Relaxed structures from a DFT study of these cases:
- solid Ga(C8H11N2)2(Me) (C8H11N2 has SMILES CC(C)N=Cc1ccc[n-]1); molecular crystal, hypothetical packing copied from the Al analogue
- gaseous Ga(C8H11N2)2(Me) (C8H11N2 has SMILES CC(C)N=Cc1ccc[n-]1); hypothetical packing copied from the Al analogue

They can include metastable forms, forms that only their symmetry keeps from distorting, and reference structures, such as a clean host or a free molecule. Many lattices were held, and may come from another functional.

The crystal (GaC17H25N4), relaxed in rev-vdW-DF2 with the lattice free:
{"group": "P2_1/c", "cell": {"a": 23.281, "b": 9.285, "c": 16.605, "beta": 101.51}, "sites": [["C", "4e", 0.0121, 0.2197, 0.1656], ["C", "4e", 0.0298, 0.1786, 0.0843], ["C", "4e", 0.0494, 0.5718, 0.8729], ["C", "4e", 0.0603, 0.1928, 0.7207], ["C", "4e", 0.0707, 0.7029, 0.1743], ["C", "4e", 0.0864, 0.6632, 0.1], ["C", "4e", 0.1067, 0.5119, 0.8962], ["C", "4e", 0.1256, 0.5417, 0.4379], ["C", "4e", 0.1274, 0.1251, 0.4236], ["C", "4e", 0.1444, 0.6116, 0.1197], ["C", "4e", 0.1617, 0.6227, 0.2055], ["C", "4e", 0.1809, 0.5014, 0.6985], ["C", "4e", 0.1891, 0.1154, 0.4409], ["C", "4e", 0.2033, 0.5267, 0.9234], ["C", "4e", 0.2056, 0.2489, 0.1543], ["C", "4e", 0.2163, 0.604, 0.2614], ["C", "4e", 0.225, 0.0913, 0.1645], ["C", "4e", 0.2753, 0.6329, 0.3973], ["C", "4e", 0.2935, 0.1171, 0.2929], ["C", "4e", 0.2972, 0.0225, 0.9098], ["C", "4e", 0.3015, 0.7371, 0.6243], ["C", "4e", 0.3165, 0.6287, 0.0952], ["C", "4e", 0.3218, 0.731, 0.3726], ["C", "4e", 0.3518, 0.1057, 0.3396], ["C", "4e", 0.3594, 0.2282, 0.1162], ["C", "4e", 0.3759, 0.6369, 0.0894], ["C", "4e", 0.3763, 0.1277, 0.4228], ["C", "4e", 0.3949, 0.7244, 0.6158], ["C", "4e", 0.436, 0.091, 0.433], ["C", "4e", 0.438, 0.0322, 0.7844], ["C", "4e", 0.4454, 0.0483, 0.3555], ["C", "4e", 0.4503, 0.6535, 0.6286], ["C", "4e", 0.4813, 0.6275, 0.4049], ["C", "4e", 0.4911, 0.5576, 0.325], ["Ga", "4e", 0.1322, 0.6979, 0.3592], ["Ga", "4e", 0.3688, 0.0465, 0.179], ["H", "4e", 0.0048, 0.1193, 0.1981], ["H", "4e", 0.0056, 0.6194, 0.4562], ["H", "4e", 0.0108, 0.5039, 0.8747], ["H", "4e", 0.0296, 0.7482, 0.1845], ["H", "4e", 0.0398, 0.2233, 0.5521], ["H", "4e", 0.0452, 0.1502, 0.775], ["H", "4e", 0.0589, 0.6722, 0.039], ["H", "4e", 0.0692, 0.1103, 0.0957], ["H", "4e", 0.0748, 0.1014, 0.6876], ["H", "4e", 0.0844, 0.0182, 0.9178], ["H", "4e", 0.0986, 0.2381, 0.243], ["H", "4e", 0.1009, 0.2191, 0.4303], ["H", "4e", 0.1251, 0.5891, 0.4987], ["H", "4e", 0.1397, 0.5125, 0.653], ["H", "4e", 0.1624, 0.0347, 0.9437], ["H", "4e", 0.1636, 0.241, 0.6103], ["H", "4e", 0.1708, 0.0462, 0.2549], ["H", "4e", 0.1709, 0.5722, 0.0771], ["H", "4e", 0.1983, 0.6102, 0.7138], ["H", "4e", 0.1996, 0.206, 0.7135], ["H", "4e", 0.2201, 0.2002, 0.4647], ["H", "4e", 0.2288, 0.0487, 0.1035], ["H", "4e", 0.2383, 0.1852, 0.6315], ["H", "4e", 0.2464, 0.5755, 0.9295], ["H", "4e", 0.2542, 0.5614, 0.2386], ["H", "4e", 0.2584, 0.1567, 0.3229], ["H", "4e", 0.2594, 0.7017, 0.6363], ["H", "4e", 0.2637, 0.0926, 0.9277], ["H", "4e", 0.2659, 0.6722, 0.4562], ["H", "4e", 0.2872, 0.5371, 0.0796], ["H", "4e", 0.305, 0.6591, 0.8588], ["H", "4e", 0.3086, 0.0664, 0.8533], ["H", "4e", 0.3216, 0.2192, 0.0646], ["H", "4e", 0.3358, 0.6897, 0.3172], ["H", "4e", 0.337, 0.0269, 0.9586], ["H", "4e", 0.3503, 0.1843, 0.6566], ["H", "4e", 0.3529, 0.1632, 0.4696], ["H", "4e", 0.3603, 0.7375, 0.4231], ["H", "4e", 0.3984, 0.2433, 0.5917], ["H", "4e", 0.3998, 0.5383, 0.2646], ["H", "4e", 0.4022, 0.5534, 0.0684], ["H", "4e", 0.4264, 0.1134, 0.827], ["H", "4e", 0.4465, 0.0887, 0.7296], ["H", "4e", 0.4481, 0.7131, 0.3913], ["H", "4e", 0.4658, 0.5466, 0.4444], ["H", "4e", 0.469, 0.0947, 0.4895], ["H", "4e", 0.4779, 0.1751, 0.0603], ["H", "4e", 0.4858, 0.0125, 0.3382], ["H", "4e", 0.4881, 0.7086, 0.6117], ["H", "4e", 0.4975, 0.645, 0.2823], ["N", "4e", 0.045, 0.7068, 0.852], ["N", "4e", 0.116, 0.6777, 0.2381], ["N", "4e", 0.1536, 0.6036, 0.8964], ["N", "4e", 0.2195, 0.6433, 0.3373], ["N", "4e", 0.2841, 0.0785, 0.2163], ["N", "4e", 0.3488, 0.6484, 0.6367], ["N", "4e", 0.3946, 0.0575, 0.2991], ["N", "4e", 0.4539, 0.5254, 0.6609]]}

A free molecule (17 C, 1 Ga, 25 H and 4 N atoms), relaxed in rev-vdW-DF2:
47
pbc="F F F"
H -0.54 -4.657 1.841
H 4.415 1.513 -1.844
H 0.473 -3.028 3.778
H 3.01 0.253 -3.81
H -1.026 -3.06 -0.307
H 2.769 1.601 0.32
H 0.979 -0.131 3.767
H 0.269 -0.832 -3.805
H -1.18 2.752 2.685
H -0.017 3.807 3.534
H -0.378 2.179 4.172
H 3.047 1.753 2.619
H 2.155 1.718 4.162
H 2.516 3.273 3.388
H -1.161 -3.326 -2.512
H -1.219 -2.515 -4.096
H -2.717 -3.123 -3.361
H -2.903 0.64 -2.86
H -3.717 -0.744 -3.638
H -2.167 -0.142 -4.281
H 1.02 2.8 1.509
H -2.596 -1.473 -1.544
H -2.404 1.319 1.044
H -2.573 1.32 -0.732
H -1.521 2.517 0.063
C -0.367 -3.586 1.777
C 3.401 1.127 -1.785
C 0.154 -2.747 2.777
C 2.677 0.48 -2.8
C -0.624 -2.775 0.662
C 2.562 1.182 -0.661
C 0.192 -1.456 2.228
C 1.423 0.166 -2.251
C 0.621 -0.196 2.728
C 0.275 -0.501 -2.755
N -0.29 -1.489 0.931
N 1.367 0.607 -0.941
N 0.567 0.836 1.939
N -0.733 -0.691 -1.955
C -0.238 2.766 3.25
C 2.234 2.228 3.189
C -1.752 -2.643 -3.14
C -2.739 -0.326 -3.358
C 0.911 2.182 2.418
C -1.981 -1.297 -2.444
C -1.867 1.473 0.096
Ga -0.325 0.244 0.001

A free molecule (17 C, 1 Ga, 25 H and 4 N atoms), relaxed in rev-vdW-DF2:
47
pbc="F F F"
H -3.493 3.585 -0.822
H -1.694 -2.897 3.697
H -2.066 4.275 1.394
H -2.514 -3.867 1.284
H -2.296 1.354 -1.825
H -0.107 -0.757 3.149
H 0.333 3.049 2.584
H -1.961 -2.914 -1.445
H 2.076 -0.963 2.714
H 3.645 -0.252 3.167
H 3.194 -0.395 1.451
H 2.812 3.29 2.191
H 3.572 2.112 1.089
H 4.107 2.218 2.789
H -2.237 -0.98 -4.673
H -2.958 -0.5 -3.112
H -2.642 -2.218 -3.467
H 0.18 -1.931 -4.721
H -0.22 -3.094 -3.427
H 1.134 -1.954 -3.211
H 1.861 1.419 3.553
H -0.476 -0.037 -3.248
H 2.753 0.729 -0.731
H 1.852 0.197 -2.172
H 2.468 -1.011 -1.018
C -2.62 3.079 -0.418
C -1.432 -2.521 2.711
C -1.885 3.437 0.724
C -1.852 -3.024 1.469
C -2.012 1.932 -0.95
C -0.604 -1.42 2.445
C -0.852 2.492 0.841
C -1.264 -2.203 0.493
C 0.208 2.317 1.769
C -1.387 -2.134 -0.921
N -0.941 1.581 -0.196
N -0.491 -1.233 1.106
N 1.018 1.307 1.631
N -0.821 -1.142 -1.543
C 2.806 -0.183 2.459
C 3.232 2.275 2.124
C -2.254 -1.195 -3.594
C 0.124 -2.067 -3.629
C 2.192 1.215 2.513
C -0.844 -1.052 -3.009
C 2.028 -0.006 -1.105
Ga 0.329 0.086 -0.11
